compound  symmetry  system  functional  remark  result
2H-aluminum nitride  -  B_Al-Ga_Al complex, charge +1, spin 1/2, about C1 symmetry, nucleus: Al with 4 N at 1.86 to 1.88 Å, 1.88 Å from the atom with the most spin, the lower in isotropic coupling's size of 2 such  DD-PBE0 on HSE06 geometries  the sign means little, as η is near 1  quadrupole coupling eQVzz/h of ²⁷Al 3.40 MHz
alpha-Al2O3  R-3c  F on O's site next to Mg on Al's site, charge +1, spin 1/2, about C1 symmetry, nucleus: Al with 6 O at 1.85 to 1.95 Å, 1.94 Å from the atom with the most spin  DD-PBE0 on HSE06 geometries  HSE06, which gave the structure, may spread the hole too far  quadrupole coupling eQVzz/h of ²⁷Al 4.54 MHz; net spin on the atom (in its Voronoi cell) -0.006 electrons